DFT-r2SCAN run on Cs3AgO [P63/mmc] finished: crystallographic density D_x = 4.27 g/cm^3, decomposition energy (negative if stable) = 28 meV/atom, E_coh per atom = 2.23 eV atom⁻¹
DFT-r2SCAN run on Ga3AlO3 [P21/c] finished: crystallographic density D_x = 4.98 g/cm^3, decomposition energy (negative if stable) = 73 meV/atom, E_coh per atom = 4.81 eV atom⁻¹, DOS(E_F) = 0.08 per eV per atom